r2SCAN+rVV10 gives the ligand transfer O* + Hacnac → O-H* + acnac* (acnac = 4-iminopent-2-en-2-olate), which hands acnac to a top Al atom (originally bonded to 3 O) on a-Al₂O₃ surface, no adsorbates (1.11 nm² cell) (remark: one patch of a glass that a learned potential made) a bond length of the newly formed O–Al bond in the product state of 1.81 Å and a bond length of the newly formed H–O bond in the product state of 0.96 Å.